Within RPBE on rescaled rev-vdW-DF2 geometries, Nb in place of one Ti atom 0.6 Å below the Si/Ti-terminated C54-TiSi2(131) surface (axes a < b < c) (remark: the same calculation in rev-vdW-DF2 missed its lab check on pure metals) is found to have a formation energy of substitutional Nb on the Ti site (referenced to the elemental solids) of 0.02 eV and an E_segr from a like site at 4.6 Å depth to this site (negative if exothermic) of 0.09 eV.
Co substituting for one Ru atom at a depth of 0.3 Å in Ru(10-11) was studied in rev-vdW-DF2 (remark: this method missed its lab check on pure metals), where its Co-for-Ru replacement energy (reference states: ferromagnetic solid for Co, elemental solid for Ru) equals 0.06 eV.
Pt substituted for one N atom 0.8 Å below the N-terminated ε-TaN(10-11) surface (Pt shifts off the site during geometry optimization) was studied in rev-vdW-DF2 (remark: this method missed its lab check on pure metals), where its substitution energy of Pt for N, Pt from solid Pt, N returned to gaseous NH3 minus 3/2 H2 equals 1.18 eV and its E_segr from a like site at 4.8 Å depth to this site (negative if exothermic) equals -5.71 eV.
Within RPBE on rescaled rev-vdW-DF2 geometries, Si/Ti-terminated TiSi(210) with one Ti atom 3.1 Å below the surface replaced by Ge (unit-cell axes b < c < a, Ge not retained on the lattice site) (remark: the same calculation in rev-vdW-DF2 missed its lab check on pure metals) is found to have a formation energy of substitutional Ge on the Ti site (referenced to the elemental solids) of 3.42 eV and an E_segr from a like site at 5.1 Å depth to this site (negative if exothermic) of -0.56 eV.
substitutional S at the Mo site 2.3 Å below the Mo/Si-terminated (110) surface of tetragonal MoSi2 (S shifts off the site during geometry optimization) was studied in r²SCAN+rVV10 on rescaled rev-vdW-DF2 geometries (remark: the same calculation in rev-vdW-DF2 missed its lab check on pure metals), where its reaction energy for substituting S for Mo, consuming H2S(g) and releasing H2(g) and Mo(s) equals 4.25 eV and its E_segr from a like site at 4.6 Å depth to this site (negative if exothermic) equals -1.21 eV.
Within r²SCAN+rVV10 on rescaled rev-vdW-DF2 geometries, Si/Ti-terminated Ti5Si3(0001) with one Ti atom 3.8 Å below the surface replaced by S (remark: the same calculation in rev-vdW-DF2 missed its lab check on pure metals; the slab may have a lower magnetic state) is found to have a reaction energy for substituting S for Ti, consuming H2S(g) and releasing H2(g) and Ti(s) of 2.75 eV.